First-principles data

| Formula | Symmetry | Case | Theory | Remark | Result |
|---|---|---|---|---|---|
| Cu1 S5 Sr2 Zr1 | #36 | - | DFT (r2SCAN) | metallic, and in good metals electrons carry most of the heat | Pugh ratio (K/G) 1.96; longitudinal sound velocity 4.73 km s⁻¹; v_t 2.61 km s⁻¹; Debye sound velocity v_D 2.90 km s⁻¹; Debye temperature 307 K; glass limit of κ_lat 0.70 W/mK |
| Ag1 Be1 Cl4 K1 | #11 | - | r2SCAN+rVV10 | - | m*_DOS (electrons) 0.49 mₑ; effective density of states for electrons at room temperature 8.6e+18 cm⁻³; E_CB2 − E_CB1 0.79 eV; hole eff. mass 15 mₑ; effective hole mass for density of states calculations 20 mₑ; valence-band effective DOS at room temperature 2.2e+21 cm⁻³ |
| Au2 B3 Ir4 | #38 | 193Ir Mössbauer spectroscopy | DFT (r2SCAN) | - | ⟨δ⟩ relative to Ir metal -0.65 mm/s |
| Ho3GaS6 | Cmc21 | - | DFT (r2SCAN) | - | Pugh ratio (K/G) 2.10; longitudinal sound velocity 4.60 km s⁻¹; v_t 2.48 km s⁻¹; Debye sound velocity v_D 2.77 km s⁻¹; Debye temperature 292 K; glass limit of κ_lat 0.67 W/mK |